First-principles data

PBEsol run on otherwise H-covered Si(110), band of the bend of SiH bonded to Ge and two Si (2 modes per cell) at the reacting site after the step Si2H6(g) → Si2H5* + H* (at two bonded surface atoms (bare Ge and bare Ge)), 1.3 nm² cell (remark: not checked against measurements; the product may have lower forms) finished: I_IR per cell (E ⊥ surface) = 1.4 km/mol
rev-vdW-DF2 run on hydroxylated (-111)-oriented monoclinic HfO2 surface with 2.3 × 10¹⁴ terminal and 2.3 × 10¹⁴ bridging OH per cm², band of the symmetric C-H stretch of CH3 bonded to Si (the lower in wavenumber of 2 such; one mode per cell) at the reacting site after the step O-H* + SiMe2(NMe2)2 → O-SiMe2(NMe2)* + HNMe2, A_cell = 1.3 nm² (remark: not checked against measurements; the product may have lower forms) finished: I_IR per cell (E ⊥ surface) = 1.1 km/mol
PBEsol run on SiO2 (amorphous, surface OH: 4.1 nm⁻²), band of the Si-O stretch of OH bonded to Si (mixed with the motion of the slab's own bonds; the higher in wavenumber of 2 such; one mode per cell) at the reacting site before the step O-H* + Si(nPr)Cl3 → O-Si(nPr)Cl2* + HCl, A_cell = 1.5 nm² (remark: not checked against measurements; one small patch, and a learned potential made the glass) finished: I_IR per cell (E ⊥ surface) = 52 km/mol
r2SCAN+rVV10 run on 4H-SiC(11-20) surface with all other sites capped by H, band of the umbrella of SiH3 bonded to C (mixed with the bend of SiH bonded to three C; one mode per cell) at the reacting site after the step SiH4(g) → SiH3* + H* (at two bonded surface atoms (bare Si and bare C)), A_cell = 1.1 nm² (remark: not checked against measurements; the product may have lower forms) finished: I_IR per cell (E ⊥ surface) = 41 km/mol
PBEsol run on β-Si3N4(0001) with surface densities of 6.0 nm⁻² for NH2 and 6.0 nm⁻² for NH, band of the N-H stretch of weakly hydrogen-bonded NH bonded to two Si (one mode per cell) at the reacting site before the step N-HfCl3* + NH3 → N-HfCl2(NH2)* + HCl (earlier: HfCl4 binds at N-H and loses Cl as HCl), A_cell = 1.5 nm² (remark: not checked against measurements; rough, from few k-points) finished: infrared intensity per cell, sum of the two in-plane polarizations = 350 km/mol
r2SCAN+rVV10 run on otherwise H-terminated Ge(110), band of the bend of GeH bonded to three Ge (4 modes per cell) at the reacting site after the step PH3(g) → PH2* + H* (at two bonded surface atoms (bare Ge and bare Ge)), A_cell = 1.4 nm² (remark: not checked against measurements; this method's intensities are noisy on Si and Ge, and weak ones by twofold or more; the product may have lower forms) finished: I_IR per cell (E ⊥ surface) = 1.9 km/mol
PBEsol run on clean (110) surface of molybdenum, band of the symmetric N-H stretch of NH2 bonded to two Mo (one mode per cell) at the reacting site after the step NH3 → NH2* + H* (NH3 dissociates at a bond to H), A_cell = 1.1 nm² (remark: not checked against measurements; the product may have lower forms) finished: I_IR per cell (E ⊥ surface) = 1.4 km/mol
PBEsol run on chlorinated α-Al2O3(0001), with 5.1 terminal Cl and 5.1 bridging OH per nm², band of the antisymmetric Al-O stretch of OH bonded to three Al (mixed with the skeletal bend at OH bonded to three Al; motion of the slab's own bonds; 7 modes per cell), A_cell = 1.4 nm² (remark: not checked against measurements; rough, from few k-points) finished: infrared intensity per cell, sum of the two in-plane polarizations = 1600 km/mol
PBEsol run on hydroxylated w-ZnO(0001) with a bridging OH density of 5.6 nm⁻², band of the Zn-O stretch of O bonded to Mo and Zn (mixed with the skeletal bend at Mo bonded to Cl and four O; one mode per cell) at the reacting site after the step O-H* + MoO2Cl2 → O-MoO2Cl* + HCl, A_cell = 1.1 nm² (remark: not checked against measurements; the slab has an unscreened polarization field; the product may have lower forms) finished: I_IR per cell (E ⊥ surface) = 13 km/mol